First-principles data

Q: What does r²SCAN+rVV10 give for Ti3Te4Se2 in P3m1?
A: The unscreened Drude plasma energy is 2.28 eV, the lowest of the three principal unscreened plasma energies is 0.44 eV, the lowest plasmon energy is 6.32 eV, the fraction of incident sunlight absorbed by an opaque specimen is 56 %, the daylight transmittance of a 10 nm film is 45 % and the hyperbolic spectral bandwidth Δ(ħω) is 0.06 eV.

Q: What does r²SCAN give for the Ta-Pt-Ag compound Ta2Pt9Ag in P4/mmm?
A: The unscreened Drude plasma energy is 3.18 eV, the lowest of the three principal unscreened plasma energies is 2.74 eV, the fraction of incident sunlight absorbed by an opaque specimen is 40 %, the daylight transmittance of a 10 nm film is 12 %, the hyperbolic spectral bandwidth Δ(ħω) is 0.00 eV and the ⟨ε2^inter⟩ (800–2500 nm) is 35.

Q: What does r²SCAN give for the Ca-Ga-Sn compound Ca3GaSn12 in P4/mmm?
A: The unscreened Drude plasma energy is 4.89 eV, the lowest of the three principal unscreened plasma energies is 4.52 eV, the lowest plasmon energy is 13.19 eV, the quasi-static Q_LSPR (−ε1/ε2) at 633 nm is 1.6, the fraction of incident sunlight absorbed by an opaque specimen is 17 % and the daylight transmittance of a 10 nm film is 16 %.

Q: What does r²SCAN give for the Ca-Y-Mg compound CaYMg14 in P4/mmm?
A: The unscreened Drude plasma energy is 4.45 eV, the lowest of the three principal unscreened plasma energies is 3.90 eV, the lowest plasmon energy is 10.80 eV, the quasi-static Q_LSPR (−ε1/ε2) at 633 nm is 1.5, the fraction of incident sunlight absorbed by an opaque specimen is 19 % and the daylight transmittance of a 10 nm film is 26 %.

Q: What does r²SCAN give for palladium bismuth arsenide (Pd2BiAs) in R-3m?
A: The unscreened Drude plasma energy is 5.67 eV, the lowest of the three principal unscreened plasma energies is 5.34 eV, the lowest plasmon energy is 9.97 eV, the quasi-static Q_LSPR (−ε1/ε2) at 633 nm is 0.60, the fraction of incident sunlight absorbed by an opaque specimen is 35 % and the daylight transmittance of a 10 nm film is 24 %.

Q: What does r²SCAN give for copper indium sulfide (Cu3InS4) in I-42m?
A: The unscreened Drude plasma energy is 3.60 eV, the lowest of the three principal unscreened plasma energies is 3.46 eV, the lowest plasmon energy is 1.90 eV, the width of the transparent window on the high-energy side of the plasmon is 0.50 eV, the fraction of incident sunlight absorbed by an opaque specimen is 53 % and the daylight transmittance of a 10 nm film is 91 %.

Task: estimate the r²SCAN result for Sr2InSn2 in P4/mnc.
Answer: unscreened Drude plasma energy 2.72 eV, lowest of the three principal unscreened plasma energies 1.07 eV, lowest plasmon energy 11.08 eV, quasi-static Q_LSPR (−ε1/ε2) at 633 nm 0.15, fraction of incident sunlight absorbed by an opaque specimen 45 % and daylight transmittance of a 10 nm film 27 %

Task: estimate the r²SCAN result for hafnium tin sulfide (HfSnS2) in R-3m.
Answer: unscreened Drude plasma energy 5.29 eV, lowest of the three principal unscreened plasma energies 3.61 eV, lowest plasmon energy 2.58 eV, width of the transparent window on the high-energy side of the plasmon 0.00 eV, quasi-static Q_LSPR (−ε1/ε2) at 633 nm 0.37 and fraction of incident sunlight absorbed by an opaque specimen 46 %

Task: estimate the r²SCAN result for YGa2Sn2 in Cmcm.
Answer: unscreened Drude plasma energy 5.44 eV, lowest of the three principal unscreened plasma energies 4.17 eV, lowest plasmon energy 13.83 eV, quasi-static Q_LSPR (−ε1/ε2) at 633 nm 0.64, fraction of incident sunlight absorbed by an opaque specimen 24 % and daylight transmittance of a 10 nm film 13 %

Task: estimate the r²SCAN result for the Ca-Pt-Cu-Sn compound Ca2Pt4CuSn3 in P-4m2.
Answer: unscreened Drude plasma energy 4.13 eV, lowest of the three principal unscreened plasma energies 3.55 eV, lowest plasmon energy 12.72 eV, quasi-static Q_LSPR (−ε1/ε2) at 633 nm 0.66, fraction of incident sunlight absorbed by an opaque specimen 38 % and daylight transmittance of a 10 nm film 37 %

Task: estimate the r²SCAN result for La8Au2Ga in C2/m.
Answer: unscreened Drude plasma energy 2.45 eV, lowest of the three principal unscreened plasma energies 2.12 eV, lowest plasmon energy 11.34 eV, quasi-static Q_LSPR (−ε1/ε2) at 633 nm 0.45, fraction of incident sunlight absorbed by an opaque specimen 33 % and daylight transmittance of a 10 nm film 21 %

Q: What does r²SCAN give for strontium magnesium gallium germanide (Sr2MgGa4Ge3) in P-4m2?
A: The unscreened Drude plasma energy is 3.84 eV, the lowest of the three principal unscreened plasma energies is 3.26 eV, the lowest plasmon energy is 13.15 eV, the fraction of incident sunlight absorbed by an opaque specimen is 38 %, the daylight transmittance of a 10 nm film is 17 % and the hyperbolic spectral bandwidth Δ(ħω) is 0.00 eV.

Task: estimate the r²SCAN result for the Nb-Rh-Pt compound NbRhPt4 in Cmmm.
Answer: unscreened Drude plasma energy 4.68 eV, lowest of the three principal unscreened plasma energies 3.65 eV, quasi-static Q_LSPR (−ε1/ε2) at 633 nm 0.03, fraction of incident sunlight absorbed by an opaque specimen 34 %, daylight transmittance of a 10 nm film 10 % and ⟨ε2^inter⟩ (800–2500 nm) 49

Q: What does r²SCAN give for the Fe-Cu compound Fe3Cu in Cmmm?
A: The unscreened Drude plasma energy is 6.46 eV, the lowest of the three principal unscreened plasma energies is 5.67 eV, the lowest plasmon energy is 15.28 eV, the quasi-static Q_LSPR (−ε1/ε2) at 633 nm is 0.34, the fraction of incident sunlight absorbed by an opaque specimen is 35 % and the daylight transmittance of a 10 nm film is 28 %.

Task: estimate the r²SCAN result for Mg2GaSn in P4/mmm.
Answer: unscreened Drude plasma energy 8.81 eV, lowest of the three principal unscreened plasma energies 8.59 eV, lowest plasmon energy 13.10 eV, quasi-static Q_LSPR (−ε1/ε2) at 633 nm 0.15, fraction of incident sunlight absorbed by an opaque specimen 19 % and daylight transmittance of a 10 nm film 14 %

Task: estimate the r²SCAN result for ZrPd8 in I4/mmm.
Answer: unscreened Drude plasma energy 4.92 eV, lowest of the three principal unscreened plasma energies 4.69 eV, lowest plasmon energy 8.66 eV, quasi-static Q_LSPR (−ε1/ε2) at 633 nm 0.04, fraction of incident sunlight absorbed by an opaque specimen 37 % and daylight transmittance of a 10 nm film 22 %

Q: What does r²SCAN give for the Ca-Sc-Ag compound CaScAg4 in Cmmm?
A: The unscreened Drude plasma energy is 4.53 eV, the lowest of the three principal unscreened plasma energies is 4.33 eV, the lowest plasmon energy is 7.70 eV, the quasi-static Q_LSPR (−ε1/ε2) at 633 nm is 0.14, the fraction of incident sunlight absorbed by an opaque specimen is 45 % and the daylight transmittance of a 10 nm film is 34 %.

Q: What does r²SCAN give for nickel indium germanide (Ni7InGe2) in I4/mmm?
A: The unscreened Drude plasma energy is 3.67 eV, the lowest of the three principal unscreened plasma energies is 3.45 eV, the lowest plasmon energy is 14.75 eV, the quasi-static Q_LSPR (−ε1/ε2) at 633 nm is 0.48, the fraction of incident sunlight absorbed by an opaque specimen is 37 % and the daylight transmittance of a 10 nm film is 30 %.

Q: What does r²SCAN give for PdGa2Al in Cmcm?
A: The unscreened Drude plasma energy is 5.86 eV, the lowest of the three principal unscreened plasma energies is 5.22 eV, the lowest plasmon energy is 15.41 eV, the quasi-static Q_LSPR (−ε1/ε2) at 633 nm is 0.04, the fraction of incident sunlight absorbed by an opaque specimen is 33 % and the daylight transmittance of a 10 nm film is 11 %.

Q: What does r²SCAN give for PdPt8Cu2 in C2/m?
A: The unscreened Drude plasma energy is 3.63 eV, the lowest of the three principal unscreened plasma energies is 3.46 eV, the quasi-static Q_LSPR (−ε1/ε2) at 633 nm is 0.91, the fraction of incident sunlight absorbed by an opaque specimen is 23 %, the daylight transmittance of a 10 nm film is 18 % and the hyperbolic spectral bandwidth Δ(ħω) is 0.00 eV.

Task: estimate the r²SCAN result for the Ca-Ag-Zn compound CaAgZn in Ima2.
Answer: unscreened Drude plasma energy 4.54 eV, lowest of the three principal unscreened plasma energies 3.80 eV, lowest plasmon energy 10.43 eV, quasi-static Q_LSPR (−ε1/ε2) at 633 nm 0.88, fraction of incident sunlight absorbed by an opaque specimen 28 % and daylight transmittance of a 10 nm film 32 %

Q: What does r²SCAN give for Zr5BBi3 in P63/mcm?
A: The unscreened Drude plasma energy is 2.26 eV, the lowest of the three principal unscreened plasma energies is 1.97 eV, the lowest plasmon energy is 17.15 eV, the fraction of incident sunlight absorbed by an opaque specimen is 45 %, the daylight transmittance of a 10 nm film is 21 % and the hyperbolic spectral bandwidth Δ(ħω) is 0.00 eV.

Task: estimate the r²SCAN result for the Y-Mg-Pt compound YMgPt2 in P4/mmm.
Answer: unscreened Drude plasma energy 6.52 eV, lowest of the three principal unscreened plasma energies 5.80 eV, lowest plasmon energy 12.40 eV, quasi-static Q_LSPR (−ε1/ε2) at 633 nm 1.4, fraction of incident sunlight absorbed by an opaque specimen 27 % and daylight transmittance of a 10 nm film 41 %

Q: What does r²SCAN+rVV10 give for Sr4As in Pm-3m?
A: The unscreened Drude plasma energy is 1.57 eV, the lowest plasmon energy is 4.26 eV, the width of the transparent window on the high-energy side of the plasmon is 0.00 eV, the fraction of incident sunlight absorbed by an opaque specimen is 57 %, the daylight transmittance of a 10 nm film is 50 % and the ⟨ε2^inter⟩ (800–2500 nm) is 17.

Q: What does r²SCAN give for the Mg-Al compound Mg6Al7 in R-3m?
A: The unscreened Drude plasma energy is 6.59 eV, the lowest of the three principal unscreened plasma energies is 5.43 eV, the lowest plasmon energy is 13.67 eV, the quasi-static Q_LSPR (−ε1/ε2) at 633 nm is 1.7, the fraction of incident sunlight absorbed by an opaque specimen is 14 % and the daylight transmittance of a 10 nm film is 14 %.

Task: estimate the r²SCAN result for the Sr-Y-In compound Sr3YIn4 in P4/mmm.
Answer: unscreened Drude plasma energy 4.43 eV, lowest of the three principal unscreened plasma energies 3.67 eV, lowest plasmon energy 10.74 eV, quasi-static Q_LSPR (−ε1/ε2) at 633 nm 0.38, fraction of incident sunlight absorbed by an opaque specimen 37 % and daylight transmittance of a 10 nm film 29 %

Q: What does r²SCAN give for the Mg-Pt-In compound MgPt12In3 in P4/mmm?
A: The unscreened Drude plasma energy is 4.51 eV, the lowest of the three principal unscreened plasma energies is 3.88 eV, the lowest plasmon energy is 22.73 eV, the fraction of incident sunlight absorbed by an opaque specimen is 37 %, the daylight transmittance of a 10 nm film is 13 % and the hyperbolic spectral bandwidth Δ(ħω) is 0.00 eV.

Task: estimate the r²SCAN result for the Y-Sc-Cu compound Y4ScCu5 in P4/mmm.
Answer: unscreened Drude plasma energy 4.87 eV, lowest of the three principal unscreened plasma energies 4.01 eV, lowest plasmon energy 12.20 eV, quasi-static Q_LSPR (−ε1/ε2) at 633 nm 0.50, fraction of incident sunlight absorbed by an opaque specimen 39 % and daylight transmittance of a 10 nm film 50 %

Task: estimate the r²SCAN result for the Nd-Cu-Sn compound Nd3Cu4Sn4 in Immm.
Answer: unscreened Drude plasma energy 2.98 eV, lowest of the three principal unscreened plasma energies 2.44 eV, lowest plasmon energy 13.79 eV, fraction of incident sunlight absorbed by an opaque specimen 50 %, daylight transmittance of a 10 nm film 24 % and hyperbolic spectral bandwidth Δ(ħω) 0.00 eV

Q: What does r²SCAN give for lanthanum copper gold arsenide (La2Cu3AuAs4) in P-4m2?
A: The unscreened Drude plasma energy is 3.93 eV, the lowest of the three principal unscreened plasma energies is 1.20 eV, the lowest plasmon energy is 14.83 eV, the fraction of incident sunlight absorbed by an opaque specimen is 46 %, the daylight transmittance of a 10 nm film is 21 % and the hyperbolic spectral bandwidth Δ(ħω) is 0.38 eV.

Task: estimate the r²SCAN result for the Mg-Au-Zn compound Mg5Au6Zn in Immm.
Answer: unscreened Drude plasma energy 7.91 eV, lowest of the three principal unscreened plasma energies 7.50 eV, quasi-static Q_LSPR (−ε1/ε2) at 633 nm 1.8, fraction of incident sunlight absorbed by an opaque specimen 15 %, daylight transmittance of a 10 nm film 21 % and hyperbolic spectral bandwidth Δ(ħω) 0.00 eV

Task: estimate the r²SCAN result for HfZrNiSi2 in C2/m.
Answer: unscreened Drude plasma energy 2.97 eV, lowest of the three principal unscreened plasma energies 2.70 eV, lowest plasmon energy 18.62 eV, fraction of incident sunlight absorbed by an opaque specimen 48 %, daylight transmittance of a 10 nm film 26 % and hyperbolic spectral bandwidth Δ(ħω) 0.00 eV